DFT results

V_O near the interface of orthorhombic Hf0.5Zr0.5O2 with its (100) face on amorphous Al2O3, distance to interface 2 = 0.1 Å, in a-Al2O3, nearest neighbors 2 × Al, 1 × Hf, 1 × Zr by r²SCAN (remark: one site in one model; a lower structure may be missing; the same calculation in HSE06 missed its lab check) → E(+2/0) − Ev, orthorhombic Hf0.5Zr0.5O2 3.48 eV